Calculated properties

## Mo₂N on InAlAs₂(001)
r2SCAN results
interface energy E_int: 0.62 J/m²

## AuGa₂ on Cd₂SeTe(110)
r2SCAN results
interface energy E_int: 0.55 J/m²

## Ru₂B₃ on SiGe(110)
r2SCAN results
interface energy E_int: 1.24 J/m²

## LuSi on Si(111), with interfacial Y
r2SCAN results
interface energy E_int: 0.31 J/m²

## RhSn on ZnS(001)
r2SCAN results
interface energy E_int: 1.16 J/m²

## ScIr₂ on diamond(001)
r2SCAN results
interface energy E_int: 3.66 J/m²

## AuIn₂ on GaAs(001)
r2SCAN results
interface energy E_int: 0.71 J/m²

## NbSi₂ on AlGaN₂(10-10)
r2SCAN results
interface energy E_int: 1.95 J/m²

## GdSi on Si(001), with interfacial Cl
r2SCAN results
interface energy E_int: 0.50 J/m²

## Hf₂Ga on 6H-SiC(000-1)
r2SCAN results
interface energy E_int: 0.79 J/m²

## PtCoO₂ on c-BN(110)
r2SCAN results
interface energy E_int: 0.56 J/m²

## ZrGe2 on GaN(0001)
r2SCAN results
interface energy E_int: 0.90 J/m²